alpha-germanium, B interstitial defect (B_i) by r2SCAN with HSE06 band edges (remark: a lower state may be missing; this method missed its lab check) → lowest stable charge -1 e
Sc-substituted anatase TiO2 with 4 Sc on the Ti sublattice and 2 vacancies on the O sublattice per 8 f.u., space group C2/m, lowest-energy configuration sampled, fully relaxed at zero pressure, a ≤ b in the parent anatase frame, single domain, strain held fixed, 0 K by r2SCAN+rVV10 with PBEsol's Born charges and ε∞ (remark: this method missed its lab check; the anatase cell is partly reconstructed) → mean static permittivity 15.5, static permittivity along a 13.1, static permittivity along b 16.0, static permittivity along c 17.3
gas-phase reaction Si(NHtBu)(OMe)3 → Si(NH2)(OMe)3 + Me2C=CH2 by r2SCAN-D4//PBE0-D3(BJ) (remark: not checked against measurements) → activation enthalpy at 298 K (one step) 265.9 kJ/mol
CH3N(C)CH2CCH(a) → CH3N(C)CH2C(a) + CH(a) on the nickel (111) surface by rev-vdW-DF2 (remark: not checked against measurements) → reaction energy (each species adsorbed separately) 0.43 eV
α-aluminum oxide (space group R-3c, rhombohedral), complex of Ge on the Al site and an Al monovacancy (GeAl–VAl), charge +1, spin 3/2, about C3 symmetry, nucleus: Al with 6 O at 1.84 to 1.99 Å, 1.87 Å from the atom with the most spin, mean of 3 alike by r2SCAN on HSE06 geometries (remark: a state with opposed spins is lower; the ground state is unsure; the isotropic part lacks core polarization) → isotropic ²⁷Al hyperfine coupling a -6.56 MHz, axial ²⁷Al hyperfine coupling b (A∥ = a + 2b) 0.36 MHz
shorted MIM structure with VN(001) plates and a (001)-oriented P4mm BaTiO3 insulator, 17 cation planes thick, ending in TiO2, rock-salt VN strained to fit the film, abrupt single-domain model, planes counted from the interface that the polarization points away from by r2SCAN+rVV10 (remark: not checked against measurements) → mean cation Bader charge in cation plane 13 2.29 e, mean cation Bader charge in cation plane 14 1.56 e, mean cation Bader charge in cation plane 15 2.28 e, mean cation Bader charge in cation plane 16 1.57 e, mean cation Bader charge in cation plane 17 2.08 e
bare NiAl(110), reaction MoO2Cl2 → MoO2Cl* + Cl*, 0.92 nm² cell by RPBE//r2SCAN+rVV10 (remark: not checked against measurements) → reaction energy (from the separated reactants to the adsorbed products) -0.81 eV
HF* on Si-terminated t-WSi2(112) by rev-vdW-DF2 → zero-point energy change on adsorption 0.03 eV, net Bader charge on the adsorbate -0.09 e, work function change on adsorption (one adsorbate per 1.24 nm²) 0.35 eV, highest harmonic wavenumber of the adsorbate 3540 cm-1